Task: estimate the DFT (PBE) result for a (001)-oriented surface of MgZn (C2/m) (13.8-Å-thick slab).
Answer: work function Φ 3.69 eV